Relaxed structures from a DFT study of Li on Al's site in Al7BN8 (Cm)

They can include metastable forms and reference structures, such as a clean host or a free molecule. Learned potentials proposed many of the starting structures, and made any amorphous part.

A periodic cell (Al41B6LiN48, charge -1, net moment 1 μB), relaxed in DD-RSH-CAM with forces of up to 0.14 eV/Å left:
96
Lattice="9.7657 0 0.0055 4.8829 -9.1373 0.0027 -0.0177 0 -10.5579" pbc="T T T"
Al 4.955 -6.134 -10.499
N 12.841 -6.089 -10.548
Al 9.874 -3.062 -10.548
Al 4.956 -0.016 -10.534
Al 9.74 -0.004 -10.54
Li 7.288 -7.68 -9.754
Al 12.262 -7.595 -9.657
Al 2.449 -4.615 -9.662
N 5.462 -4.562 -9.651
Al 7.34 -4.565 -9.725
N 10.332 -4.621 -9.652
Al 7.352 -1.56 -9.671
N 5.332 -7.662 -9.611
N 10.351 -7.596 -9.64
N 5.48 -1.564 -9.629
Al 2.471 -1.477 -9.647
N 10.353 -1.523 -9.634
Al 9.9 -7.655 -7.858
Al 4.925 -7.626 -7.864
Al 4.934 -4.595 -7.877
Al 9.811 -4.578 -7.878
N 7.896 -4.477 -7.853
Al 9.821 -1.554 -7.867
Al 4.933 -1.528 -7.862
N 12.754 -7.494 -7.772
N 3.014 -4.718 -7.811
N 7.902 -1.649 -7.83
N 3.012 -1.415 -7.772
N 7.965 -7.828 -7.497
N 5.518 -6.106 -6.999
Al 7.339 -6.052 -6.96
N 10.57 -6.106 -7.015
B 12.206 -6.123 -6.998
Al 2.477 -3.076 -6.986
N 5.684 -3.059 -7.031
N 10.405 -3.069 -7.01
B 7.321 -3.021 -7.027
N 0.809 -0.031 -6.997
N 5.539 -0.033 -6.979
Al 7.374 -0.021 -6.976
B 2.427 -0.07 -6.936
N 7.842 -3.022 -5.515
N 12.743 -6.118 -5.405
Al 4.869 -6.11 -5.279
Al 9.89 -6.097 -5.256
N 3.13 -3.058 -5.267
Al 5.003 -3.057 -5.265
Al 9.743 -3.073 -5.29
Al 0.108 -0.02 -5.252
N 2.96 -0.028 -5.346
Al 4.865 -0.024 -5.266
N 7.998 -0.006 -5.251
N 8.003 -6.085 -5.245
N 10.341 -7.653 -4.351
Al 12.233 -7.656 -4.359
N 5.474 -7.607 -4.351
Al 2.521 -4.558 -4.377
N 5.492 -4.609 -4.368
N 10.434 -4.559 -4.408
Al 7.382 -4.52 -4.426
N 10.346 -1.574 -4.353
N 5.493 -1.52 -4.354
Al 7.375 -1.507 -4.363
Al 7.347 -7.572 -4.34
Al 2.467 -1.599 -4.345
N 8.075 -4.214 -2.809
Al 4.912 -7.67 -2.576
Al 9.819 -7.597 -2.56
Al 5.005 -4.582 -2.568
Al 9.849 -4.508 -2.638
Al 4.949 -1.542 -2.571
Al 9.808 -1.533 -2.568
N 12.777 -7.715 -2.524
N 7.873 -7.52 -2.472
N 3.07 -4.46 -2.531
N 3.038 -1.685 -2.533
N 7.891 -1.29 -2.511
N 10.395 -6.059 -1.755
N 10.57 -9.128 -1.736
B 12.204 -9.131 -1.725
N 5.706 -6.172 -1.708
Al 12.238 -6.074 -1.713
N 5.547 -3.051 -1.71
B 2.465 -3.044 -1.706
Al 7.394 -2.955 -1.741
N 10.635 -3.037 -1.729
Al 2.486 -0.075 -1.657
N 0.645 -0.028 -1.719
B 7.214 -6.455 -1.5
N 7.849 -6.044 -0.251
N 2.976 -3.071 -0.113
N 7.843 -0.009 -0.14
Al 9.715 -6.116 -0.038
Al 4.868 -3.053 -0.001
N 8.014 -3.04 -0.001
N 3.162 -0.09 -0.003

A periodic cell (Al41B6LiN48, charge +2), relaxed in DD-RSH-CAM:
96
Lattice="9.7657 0 0.0055 4.8829 -9.1373 0.0027 -0.0177 0 -10.5579" pbc="T T T"
Al 10.009 -6.166 -10.457
N 8.004 -3.106 -10.535
Al 9.894 -3.068 -10.533
Al 5.011 -0.023 -10.543
Li 7.126 -7.847 -9.787
N 10.599 -7.679 -9.677
Al 12.462 -7.631 -9.683
Al 7.36 -1.554 -9.664
Al 2.48 -1.465 -9.68
N 5.264 -7.665 -9.646
Al 2.514 -4.595 -9.647
N 5.505 -4.572 -9.644
N 10.401 -4.584 -9.599
N 5.48 -1.581 -9.624
N 10.366 -1.521 -9.637
N 8.29 -6.128 -9.479
Al 7.328 -4.39 -9.442
N 8.336 -6.731 -8.385
Al 4.948 -7.613 -7.861
Al 10.129 -7.552 -7.945
Al 4.934 -4.572 -7.859
Al 9.801 -1.551 -7.879
Al 4.942 -1.494 -7.854
N 3.049 -4.702 -7.798
Al 9.85 -4.503 -7.825
N 7.895 -1.586 -7.797
N 12.791 -7.471 -7.745
N 7.905 -4.212 -7.68
N 2.989 -1.403 -7.742
N 10.371 -9.09 -7.011
Al 12.238 -9.122 -6.961
N 5.558 -6.098 -7.014
B 12.248 -6.08 -6.978
N 10.618 -6.036 -6.999
Al 7.345 -5.829 -6.974
Al 2.485 -3.107 -6.961
N 5.674 -3.018 -7.004
B 7.333 -2.959 -6.958
N 10.424 -3.016 -6.965
N 0.853 -0.058 -6.985
B 2.293 -0.453 -6.778
N 12.733 -6.096 -5.4
N 7.841 -3.005 -5.371
N 2.937 -0.084 -5.443
Al 4.856 -6.1 -5.291
N 8.002 -6.111 -5.316
Al 9.886 -6.099 -5.266
Al 4.982 -3.047 -5.255
Al 9.739 -3.04 -5.259
Al 4.862 -0.019 -5.292
N 3.108 -3.073 -5.244
Al 0.068 -0.026 -5.232
N 7.974 -0.008 -5.242
Al 7.327 -7.622 -4.478
Al 12.228 -7.651 -4.366
N 5.469 -7.605 -4.388
N 10.334 -7.65 -4.368
Al 2.464 -4.558 -4.367
N 5.488 -4.605 -4.378
Al 7.36 -4.581 -4.426
N 10.343 -4.559 -4.351
N 5.457 -1.502 -4.358
Al 2.461 -1.626 -4.311
N 10.359 -1.557 -4.34
Al 7.337 -1.487 -4.338
Al 4.921 -7.679 -2.605
Al 9.828 -7.62 -2.584
N 7.87 -7.457 -2.606
N 7.874 -4.784 -2.565
Al 9.828 -4.614 -2.575
Al 4.916 -4.549 -2.607
Al 4.936 -1.55 -2.572
Al 9.817 -1.537 -2.567
N 12.783 -7.752 -2.533
N 3.01 -4.461 -2.531
N 3.019 -1.683 -2.517
N 7.9 -1.443 -2.516
B 7.199 -6.126 -2.245
N 5.754 -6.116 -1.807
N 5.699 -0.018 -1.754
N 10.376 -6.116 -1.681
Al 12.247 -6.109 -1.721
B 2.443 -3.062 -1.717
N 5.525 -3.073 -1.72
Al 7.35 -3.085 -1.695
N 10.567 -3.077 -1.733
N 0.658 -0.021 -1.74
Al 2.488 -0.024 -1.687
B 7.323 -0.048 -1.716
N 7.883 -0.075 -0.188
N 2.975 -3.061 -0.122
Al 5.012 -6.111 0.003
N 12.907 -6.061 -0.018
Al 4.868 -3.053 -0.006
N 3.198 -0.046 -0.026
Al 9.763 -0.044 -0.025

A periodic cell (Al41B6LiN48, charge +3, net moment 1 μB), relaxed in DD-RSH-CAM with forces of up to 0.11 eV/Å left:
96
Lattice="9.7657 0 0.0055 4.8829 -9.1373 0.0027 -0.0177 0 -10.5579" pbc="T T T"
Al 9.998 -6.15 -10.465
N 8.003 -3.113 -10.537
Al 9.884 -3.074 -10.537
Li 7.141 -7.901 -9.727
N 10.58 -7.666 -9.678
Al 12.452 -7.62 -9.675
Al 7.378 -1.573 -9.652
N 5.304 -7.674 -9.649
Al 2.517 -4.599 -9.633
N 5.499 -4.576 -9.642
N 10.402 -4.582 -9.598
N 5.492 -1.589 -9.626
Al 2.435 -1.536 -9.612
N 10.347 -1.519 -9.633
N 8.265 -6.143 -9.489
Al 7.322 -4.396 -9.443
N 8.318 -6.746 -8.389
Al 4.948 -7.613 -7.861
Al 10.131 -7.548 -7.935
Al 4.933 -4.573 -7.854
Al 4.953 -1.498 -7.852
Al 9.788 -1.549 -7.863
N 12.788 -7.471 -7.755
N 3.048 -4.7 -7.793
Al 9.848 -4.498 -7.821
N 7.893 -1.589 -7.795
N 7.906 -4.215 -7.685
N 2.988 -1.397 -7.748
N 10.37 -9.09 -7.016
Al 12.239 -9.12 -6.963
N 5.555 -6.101 -7.015
B 12.245 -6.074 -6.974
N 10.615 -6.032 -7
Al 7.341 -5.827 -6.971
N 5.674 -3.021 -7.004
B 7.332 -2.964 -6.956
N 10.424 -3.012 -6.961
N 0.851 -0.056 -6.984
Al 2.483 -3.114 -6.948
B 2.287 -0.448 -6.773
N 12.728 -6.092 -5.4
N 7.839 -3.006 -5.373
N 2.937 -0.08 -5.445
Al 4.853 -6.098 -5.291
N 8.002 -6.109 -5.315
Al 9.885 -6.093 -5.265
Al 4.985 -3.049 -5.254
Al 9.737 -3.037 -5.254
Al 4.864 -0.017 -5.296
N 3.109 -3.067 -5.237
Al 0.065 -0.02 -5.229
N 7.973 -0.005 -5.245
Al 7.324 -7.615 -4.489
N 5.47 -7.602 -4.385
N 10.33 -7.646 -4.374
Al 12.224 -7.649 -4.372
Al 2.462 -4.553 -4.363
N 5.485 -4.605 -4.376
Al 7.357 -4.58 -4.427
N 10.343 -4.554 -4.35
N 5.457 -1.5 -4.364
Al 2.462 -1.62 -4.317
N 10.363 -1.551 -4.336
Al 7.337 -1.485 -4.344
Al 4.91 -7.664 -2.61
Al 9.836 -7.61 -2.594
N 7.87 -7.456 -2.594
N 7.873 -4.78 -2.563
Al 9.829 -4.61 -2.578
Al 4.916 -4.544 -2.607
Al 4.949 -1.551 -2.584
Al 9.812 -1.536 -2.57
N 12.78 -7.75 -2.533
N 3.009 -4.446 -2.521
N 3.026 -1.662 -2.498
N 7.902 -1.433 -2.516
B 7.194 -6.113 -2.241
Al 7.335 -9.133 -1.77
N 5.752 -6.11 -1.806
N 5.704 -0.015 -1.777
N 10.376 -6.111 -1.681
Al 12.247 -6.103 -1.719
B 2.433 -3.064 -1.718
N 5.524 -3.068 -1.719
Al 7.349 -3.081 -1.699
N 10.568 -3.07 -1.73
N 0.642 -0.01 -1.733
B 7.332 -0.044 -1.74
N 7.856 -0.07 -0.181
N 2.978 -3.039 -0.117
N 3.256 -0.154 -0.085
Al 5.02 -6.115 0.003
N 12.91 -6.06 -0.013
Al 4.878 -3.061 -0.006
Al 5.178 -0.034 0
Al 9.739 -0.039 -0.022

A periodic cell (Al41B6LiN48, charge +4), relaxed in r2SCAN with forces of up to 0.14 eV/Å left:
96
Lattice="9.7657 0 0.0055 4.8829 -9.1373 0.0027 -0.0177 0 -10.5579" pbc="T T T"
Al 10.04 -6.172 -10.495
Al 9.917 -3.036 -10.541
N 7.86 -8.705 -10.325
N 8.145 -7.529 -9.802
N 5.538 -4.554 -9.657
N 5.028 -7.662 -9.573
N 10.699 -7.587 -9.623
Al 12.624 -7.503 -9.601
Al 2.495 -4.557 -9.635
N 10.343 -4.593 -9.627
Al 7.409 -1.591 -9.613
Al 2.509 -1.481 -9.596
N 5.474 -1.527 -9.645
N 10.393 -1.455 -9.632
Al 7.311 -4.27 -9.447
Li 6.61 -8.538 -8.774
N 8.115 -7.368 -8.447
Al 10.055 -7.551 -7.924
Al 4.942 -4.567 -7.856
Al 4.949 -1.482 -7.851
Al 9.804 -1.541 -7.856
N 3.05 -4.674 -7.808
Al 9.85 -4.521 -7.833
N 7.908 -1.6 -7.797
Al 4.823 -7.543 -7.749
N 12.744 -7.442 -7.667
N 7.944 -4.33 -7.744
N 3.001 -1.386 -7.735
Al 7.408 -6.023 -7.138
N 10.372 -9.093 -7.01
Al 12.221 -9.119 -6.954
N 5.58 -6.077 -7.008
N 10.595 -6.03 -7.002
N 5.687 -3.019 -7.023
B 7.325 -2.997 -6.954
N 10.426 -3.014 -6.981
N 0.86 -0.011 -7.002
B 12.206 -6.083 -6.942
Al 2.49 -3.097 -6.944
B 2.321 -0.414 -6.741
N 8.008 -6.131 -5.397
N 12.739 -6.059 -5.381
N 7.854 -3.013 -5.419
N 2.953 -0.067 -5.417
Al 4.874 -6.067 -5.279
Al 9.881 -6.08 -5.279
Al 4.989 -3.035 -5.257
Al 9.756 -3.026 -5.265
Al 4.874 0 -5.289
N 12.87 -9.135 -5.245
N 3.115 -3.033 -5.224
Al 0.077 -0.003 -5.224
Al 7.341 -7.595 -4.494
Al 7.373 -4.598 -4.499
N 5.484 -7.583 -4.383
N 10.351 -7.626 -4.39
Al 12.238 -7.623 -4.388
N 5.505 -4.583 -4.375
Al 2.469 -4.527 -4.357
N 10.348 -4.539 -4.362
N 5.47 -1.489 -4.364
Al 7.347 -1.49 -4.374
Al 2.482 -1.581 -4.281
N 10.38 -1.534 -4.34
Al 4.933 -7.628 -2.612
Al 9.827 -7.563 -2.629
N 7.889 -7.403 -2.606
N 7.888 -4.733 -2.595
Al 9.833 -4.571 -2.593
Al 4.928 -4.508 -2.612
Al 4.935 -1.515 -2.587
Al 9.844 -1.494 -2.574
N 12.796 -7.733 -2.54
N 3.019 -4.385 -2.521
N 7.923 -1.388 -2.545
N 3.026 -1.55 -2.428
B 7.212 -6.063 -2.241
B 7.351 -0.003 -1.872
N 10.581 -9.101 -1.844
N 5.762 -6.077 -1.789
N 5.535 -9.103 -1.691
Al 7.364 -8.992 -1.678
N 10.388 -6.082 -1.706
Al 12.261 -6.056 -1.738
B 2.434 -3.006 -1.714
N 5.534 -3.025 -1.723
Al 7.361 -3.046 -1.747
N 10.575 -3.032 -1.735
N 7.763 -0.064 -0.156
N 2.981 -2.968 -0.095
Al 10.637 -9.101 -0.028
Al 5.038 -6.096 -0.001
N 12.926 -5.968 -0.046
N 8.048 -3.072 -0.017
Al 4.877 -3.023 -0.02
Al 9.673 -0.023 -0.025
